a regular Si-Si bond near the interface of SiO2 on Si(001) (model 3), 1.6 Å into the Si from interface 1, total charge 0, reaction: Si-Si + HCl → Si-Cl + H-Si by DFT (r2SCAN) (remark: one path at one site in one model; more than one step, with one saddle converged; not checked against measurements) -> forward barrier 1.39 eV, reverse barrier 0.91 eV
Si–Ge bond cleavage in SiH(GeH3)(OH)-GeH3 (a cluster model of SiGe) by HF together with H3O⁺ in aqueous solution, 3 further explicit waters, etchant at 1 mol/L, its parts already together, an alternative to the lowest path found, associative path by PBE0-D3(BJ)/SMD//B3LYP-D4 (remark: this method missed its lab check; ωB97M-V's barriers for Ge and SiGe are far above those from measured etch rates) -> Gibbs energy barrier at 25 °C (largest rise from the reactants or any minimum reached first) 98.1 kJ/mol
α-Al2O3 [R-3c], Si on Al's site, net spin 0 μB at charge +1 and 1 μB at charge 0 by DFT (r2SCAN) (remark: one charge is never the lowest (negative U); this method missed its lab check) -> transition level above valence band (+1/0) 6.76 eV, transition level below conduction band (+1/0) 0.39 eV
amorphous multicomponent oxide with In, Ga and Zn cations in a mole ratio of 2:1:2, Zn atom (bonded to 4 O; 3.87 Å from the defect) at interstitial H (charge -1; as H on metal; nearest metals In at 1.8 Å, In at 2.0 Å, Zn at 2.4 Å, Zn at 2.7 Å and In at 3.2 Å) by DFT (r2SCAN) (remark: such values missed their lab check; a learned potential made the glass; usually not the lowest form at this charge) -> quadrupole coupling C_Q of ⁶⁷Zn -21.0 MHz, field-gradient asymmetry η 0.52
hydroxylated m-HfO2(-111) with 2.3 terminal and 2.3 bridging OH groups per nm², band of the C-H stretch of CH3 bonded to C (the lower in wavenumber of 2 such; one mode per cell) at the reacting site after the step O-H* + AlEt3 → O-AlEt2* + C2H6, 1.3 nm² cell by rev-vdW-DF2 (remark: the product may have lower forms) -> mean length of the stretching bonds 1.111 Å
Si vacancy with added H near the interface of nitrided SiO2 on 4H-SiC(11-20), 2.2 Å into the 4H-SiC from interface 1 by hybrid DFT (HSE06) (remark: one site in one model; the defect moves or rebonds away from this site; includes a wider rearrangement of the stack; a broken-symmetry spin state; not checked against measurements) -> binding energy (positive if bound) relative to a free H atom (charge 0 before and after) 3.41 eV
0.25 ML O(hcp)/Ru(0001)-(2×2), O atom (in C13H17HfO; bonded to C and Hf) of reacted Hf(MeCp)2Me(OMe) (split into C13H17HfO (on O) and CH3 (on Ru)), coverage 0.57 per nm² by PBEsol ΔSCF on r²SCAN+rVV10 geometries (remark: not checked against measurements; other products may be lower) -> core-level O 1s binding-energy shift (relative to O bonded to C and Hf in gaseous Hf(MeCp)2Me(OMe), after adding the adsorbate-free surface's work function) -0.29 eV
adsorbate-free Cu (110) facet, N atom (in C2H6N; bonded to 2 C, and to 2 Cu of the surface) of the adsorbed product of the step SiMe3(NMe2) → SiMe3* + NMe2*, coverage 0.93 per nm² by r²SCAN on r²SCAN+rVV10 geometries (remark: the product may have lower forms) -> Bader charge of N (ground state) -1.14 e, Bader charge of N (with the core hole, counting its charge) -1.15 e, adsorbate's gain of Bader electrons with the core hole (which overstates the charge transfer) 0.63
amorphous InGaO_x (In/Ga = 3/1), In atom (neighbours O at 2.19, 2.21, 2.21, 2.22 and 2.23 Å; H at 1.78 Å; nearest metal In at 3.11 Å; 1.78 Å from the defect) at an O vacancy with one H 3.6 Å away (charge -1; as H on metal; the missing O was bonded to 3 In and 1 Ga; the metals nearest to the vacant site are Ga at 1.3 Å, In at 1.7 Å, In at 2.6 Å, In at 2.6 Å and In at 3.7 Å) by LAK ΔSCF on r²SCAN geometries (remark: not checked against measurements; a learned potential made the glass; metals trap two of the electrons, and in HSE06 such forms are almost never as stable as charge +1; without the cell's charged background, about 0.2 eV higher per unit of positive charge) -> core-level In 3d binding-energy shift (relative to its element's mean in the defect-free film) -0.04 eV
HCl(ads) → Cl(ads) + H(ads) on CoSi2(111) (Si termination) with 9.9 Cl nm⁻² preadsorbed, 1.12 nm² cell by harmonic transition-state theory on optB88-vdW//rev-vdW-DF2 (remark: the same calculation in rev-vdW-DF2 missed its lab check on clean surfaces' barriers; the surface itself rearranges; the layer rearranges into a lower form than its reference; the layer has a lower arrangement that the search missed; counts from the reactant's rearranged layer; may include a further rebuilding of the surface) -> log10 of the forward rate constant in s⁻¹ (200 °C) -0.4, log10 of the forward rate constant in s⁻¹ (300 °C) 1.6, log10 of the forward rate constant in s⁻¹ (400 °C) 3.1
gas-phase dissociation Zr(OMe)4(SMe2) → Zr(OMe)3(SMe2) + OCH3 by PBE0-D3(BJ)//ωB97X-D3(BJ) (remark: not checked against measurements) -> bond dissociation energy at 0 K 4.60 eV
amorphous InZnO_x (In/Zn = 5/1), O atom (neighbours Zn at 1.98 Å (which has 4 O), In at 2.11 Å (5 O), In at 2.22 Å (6 O), In at 2.26 Å (4 O); 2.67 Å from the defect) at an O vacancy holding one H (charge +1; as H on metal; the missing O was bonded to 4 In; nearest metals In at 2.0 Å, In at 2.4 Å, In at 2.4 Å, In at 2.9 Å and In at 3.4 Å) by r²SCAN ΔSCF (remark: not checked against measurements; a learned potential made the glass; without the cell's charged background, about 0.2 eV higher per unit of positive charge) -> core-level O 1s binding-energy shift (relative to its element's mean in the defect-free film) 0.67 eV